Computed values

When a substitutional molybdenum impurity at the tantalum site (MoTa) in Li5TaO5 (C2/m) is calculated with the study of a defect (r2SCAN, along one configuration coordinate), the width of the defect's emission band at half its height, at 300 K is 0.74 eV and the defect's Huang-Rhys factor is 11.6.
We ran the study of a defect (r2SCAN, along one configuration coordinate) on N on S's site in Mg3HgS4 (P-43m) and found that its width of the defect's emission band at half its height, at 300 K is 0.47 eV and its defect's Huang-Rhys factor is 18.3.
When Mg on In's site in bixbyite In2O3 (Ia-3) is calculated with the study of a defect (r2SCAN, along one configuration coordinate), the width of the defect's emission band at half its height, at 300 K is 0.61 eV and the defect's Huang-Rhys factor is 23.7.
We ran the study of a defect (r2SCAN, along one configuration coordinate) on Ga on Hf's site in Hf(CN2)2 (Pbcn) and found that its width of the defect's emission band at half its height, at 300 K is 0.61 eV and its defect's Huang-Rhys factor is 11.0.
When a substitutional germanium impurity at the selenium site (GeSe) in beta-Ga2Se3 (Cc) is calculated with the study of a defect (r2SCAN, along one configuration coordinate), the width of the defect's emission band at half its height, at 300 K is 0.38 eV and the defect's Huang-Rhys factor is 30.4.
We ran the study of a defect (r2SCAN, along one configuration coordinate) on a substitutional vanadium impurity at the copper site in Cu2ZnSiSe2S2 (C2) and found that its width of the defect's emission band at half its height, at 300 K is 0.22 eV and its defect's Huang-Rhys factor is 4.4.
We ran the study of a defect (r2SCAN, along one configuration coordinate) on a substitutional aluminum impurity at the selenium site (AlSe) in YNbO2(SeO3)2 (Cmce) and found that its width of the defect's emission band at half its height, at 300 K is 0.71 eV and its defect's Huang-Rhys factor is 21.8.
We ran the study of a defect (r2SCAN+rVV10, along one configuration coordinate) on a substitutional bismuth impurity at the sulfur site (BiS) in Ag2S3 (Fdd2) and found that its width of the defect's emission band at half its height, at 300 K is 0.22 eV and its defect's Huang-Rhys factor is 7.8.
When Sc on Te's site in Te2SeO7 (Pmn21) is calculated with the study of a defect (r2SCAN+rVV10, along one configuration coordinate), the width of the defect's emission band at half its height, at 300 K is 0.67 eV and the defect's Huang-Rhys factor is 17.5.
When Ni on Ag's site in Ag2HgGeTe3S (Cm) is calculated with the study of a defect (r2SCAN+rVV10, along one configuration coordinate), the width of the defect's emission band at half its height, at 300 K is 0.20 eV and the defect's Huang-Rhys factor is 7.7.
We ran the study of a defect (r2SCAN, along one configuration coordinate) on a substitutional iridium impurity at the silicon site (IrSi) in MgCdSi2P4 (I-4) and found that its width of the defect's emission band at half its height, at 300 K is 0.26 eV and its defect's Huang-Rhys factor is 6.5.
We ran the study of a defect (r2SCAN, along one configuration coordinate) on a substitutional zinc impurity at the gallium site (ZnGa) in GaGeO3 (P-31m) and found that its width of the defect's emission band at half its height, at 300 K is 0.52 eV and its defect's Huang-Rhys factor is 7.6.
When As on Te's site in Cd2TeSe (P-4m2) is calculated with the study of a defect (r2SCAN+rVV10, along one configuration coordinate), the width of the defect's emission band at half its height, at 300 K is 0.18 eV.
We ran the study of a defect (r2SCAN+rVV10, along one configuration coordinate) on a substitutional antimony impurity at the tellurium site (SbTe) in ordered CdTe0.25Se0.75 (Pmm2) and found that its width of the defect's emission band at half its height, at 300 K is 0.27 eV and its defect's Huang-Rhys factor is 14.2.
We ran the study of a defect (r2SCAN+rVV10, along one configuration coordinate) on a substitutional indium impurity at the germanium site (InGe) in layered monoclinic GeS2 and found that its width of the defect's emission band at half its height, at 300 K is 0.38 eV and its defect's Huang-Rhys factor is 12.5.
We ran the study of a defect (r2SCAN+rVV10, along one configuration coordinate) on a substitutional silicon impurity at the selenium site (SiSe) in Au2(SeO3)2(SeO4) (Cmc21) and found that its width of the defect's emission band at half its height, at 300 K is 0.32 eV and its defect's Huang-Rhys factor is 3.8.